Simulation summary

MACE-MPA-0 (machine-learned potential) run on BaTiO3 (C2/c), (001) surface, 11.9 Å film finished: surface energy = 0.50 J/m²
HISS run on rhombohedral Co2ZnSn4 (R-3m) finished: density of states within about 0.2 eV of the Fermi level = 0.327 states/eV per atom
HSE06 run on monoclinic K4HClBr2 (P2/m) finished: lattice constant a = 7.816 Å, lattice constant b = 4.517 Å, lattice constant c = 7.848 Å
r2SCAN run on orthorhombic Ba2Zn4In3Sn (C222), Cu_Zn center (site 2 of 3), substitution level 1/12 finished: lattice constant a = 6.623 Å, lattice constant b = 6.652 Å, lattice constant c = 11.54 Å, mean distance from the doped site to its 4 nearest neighbours = 2.680 Å, change in volume per atom = -0.451 %
TM run on monoclinic HfAu5 (C2/m) finished: density of states within about 0.2 eV of the Fermi level = 0.440 states/eV per atom
HISS run on SrAg2Te2 (P-3m1), neutral Te vacancy, 45-atom cell finished: calculated widest gap near the Fermi level = 2.298 eV, calculated gap between filled and empty levels = 2.298 eV
HSE06+D3(BJ) run on 1T-niobium disulfide (P-3m1), Si_S center, doped with 12.5% silicon finished: density of states within about 0.4 eV of the Fermi level = 0.416 states/eV per atom
PBEsol run on orthorhombic ScHfZr6 (Amm2) finished: density of states within about 0.4 eV of the Fermi level = 1.004 states/eV per atom